1. orthorhombic Nb4TeS (Imma): rVV10 near-Fermi-level density of states (DOS, window half-width ≈ 0.4 eV) 0.660 states/eV per atom, largest normal-mode wavenumber at the simulation cell's Brillouin-zone center 299.7 cm⁻¹, enthalpy of mixing ΔH_mix from the P4/nmm end members Nb2Te and Nb2S -7.461 meV per atom
2. tetragonal MgAl2Se4 (I-42m): HSE06 (remark: doubtful: it includes the strain energy of another functional's geometry) E_f -1.13 eV per atom